First-principles data

[TASK on r2SCAN+rVV10 geometries] (001)-oriented polar orthorhombic Hf0.5Zr0.5O2 (space group Pca2_1) between short-circuited (110)-oriented tungsten electrodes, 8 cation planes thick, ordered alloy, bcc W strained to fit the film, abrupt single-domain model, polarization counted from cubic fluorite, with Hf in place of all the outermost cations at its top interface, polarized away from the top interface (remark: not checked against measurements): ΔΦBn (top interface, vs. stoichiometric interface) = -0.06 eV